Calculated properties

When YAg2O4 (space group C2/c) is calculated with r²SCAN and HSE06, the static relative permittivity is 13.9.

We ran r²SCAN+U and HSE06 on InNi2SbO6 (space group R3, #146) and found that its static relative permittivity is 10.4.

We ran r²SCAN and r²SCAN+rVV10 on InSbSe (space group Cm, #8) and found that its static relative permittivity is 17.9.

When ordered Ba1.5Sr0.5MgSi2O7 (space group Cm, #8) is calculated with DFT-r2SCAN, the static relative permittivity is 7.8.